Computed values

formula, space group, case, method, remark, result
Ba₃Cu₂Si₄, "C2/m, monoclinic", -, PBEsol, -, density of states within about 0.4 eV of the Fermi level 0.577 states/eV per atom
AlIn₃Ge₄O₁₄, "R3̄m, rhombohedral", -, MACE-MPA-0 (machine-learned potential), -, elastic Debye temperature 467.6 K
Li₂BaAsP, "Fmm2, orthorhombic", -, r²SCAN-L, -, volume 20.7 Å³/atom
ScIn₂N₃(010) surface, "Immm, orthorhombic", thickness t = 9.3 Å, r2SCAN, -, electron affinity 3.21 eV
YPd₉In₂, "P4/mmm, tetragonal", "neutral vacant Pd site (site 2 of 4), periodic cell with 24 atoms", r2SCAN, -, mean outward shift of the defect site's first shell of neighbours -0.030 Å; largest shift of a host atom 0.056 Å
barium triselenide, "Pc, monoclinic", "neutral vacant Se site (site 1 of 3), 32-atom supercell, Se-rich conditions", PBEsol, -, formation energy 0.64 eV
NbNiAs(001) surface, "Pnma, orthorhombic", thickness t = 7.2 Å, HSE06, -, calculated band gap 0.00 eV
TaNi, "P6₃/mmc, hexagonal", "Pd atom occupying a Ni lattice site, 1 of 18 replaced", HSE06, -, density of states within about 0.4 eV of the Fermi level 0.733 states/eV per atom
FeCo₃Ni₄(112̄0) surface, "R3m, rhombohedral", thickness t = 4.9 Å, r2SCAN, -, density of states within about 0.2 eV of the Fermi level 0.880 states/eV per atom; spin polarisation near the Fermi level -57.18 %; largest spin moment on one atom 3.260 μB
MgFe₃C, "R3̄m, rhombohedral", "O atom occupying a C lattice site, 1 of 7 replaced", HSEsol, -, net spin moment of the cell 54.5 μB; largest spin moment on one atom 2.725 μB
In₆N₂P₃As, "Cm, monoclinic", "Te atom occupying an As lattice site, 1 of 4 replaced", r2SCAN, -, lattice constant a 6.907 Å; lattice constant b 12.03 Å; lattice constant c 6.890 Å; mean distance from the doped site to its 4 nearest neighbours 2.894 Å; change in volume per atom 1.215 %
Hg₆S₂Se₃Te, "P4̄m2, tetragonal", -, AM05, -, calculated gap between filled and empty levels 0.000 eV
silver thiophosphate, "Pmn2₁, orthorhombic", "Bi atom occupying a P lattice site, 1 of 4 replaced", BEEF-vdW, doubtful: it includes the strain energy of another functional's geometry, substitution energy 1.52 eV
Sr2AlNbO6, Fm-3m, "Sn substituting for Nb, 1 in 4", HSE06, doubtful: it includes the strain energy of another functional's geometry, substitution energy 7.30 eV
Sc2Ga3AlN6, Cmmm, "(010) surface, 12.8 Å film", PBEsol, -, ionization energy 3.79 eV
La₂Ir₄CuGa₃, "P4̄m2, tetragonal", "neutral vacant Ir site (site 2 of 3), periodic cell with 30 atoms", HSE06, -, density of states within about 0.4 eV of the Fermi level 0.360 states/eV per atom
PdNiGe, "P4/nmm, tetragonal", "Au atom occupying a Ni lattice site, 1 of 8 replaced", HSE06, -, substitution energy 1.74 eV
Cd5HgSeTe5, P3m1, "Ga substituting for Hg, 1 in 4", LDA, "doubtful: the moment doesn't fit the electron count, so bands are partly filled on this k-mesh", net spin moment of the cell 0.553 μB; largest spin moment on one atom 0.133 μB
Sc₃Sb₂S(101̄0) surface, "P3̄m1, trigonal", thickness t = 13.6 Å, v2-sregTM, -, density of states within about 0.2 eV of the Fermi level 0.473 states/eV per atom
Ti₈In₂C₃N₃, "P3̄m1, trigonal", -, PBEsol, -, bulk modulus 190 GPa
Li₂AgMnCl₆, "P1, triclinic", -, r2SCAN, -, largest spin moment on one atom 3.881 μB
Hf₂Au₃(110) surface, "I4/mmm, tetragonal", thickness t = 7.3 Å, HSE06, doubtful: it includes the strain energy of another functional's geometry, surface energy 1.45 J/m2
AgZnPS₃O, "P1, triclinic", -, SevenNet-l3i5 (machine-learned potential), -, volume 21.5 Å³/atom
CuC2N3, Cmcm, -, HISS, -, calculated widest gap near the Fermi level 3.988 eV; calculated gap between filled and empty levels 3.988 eV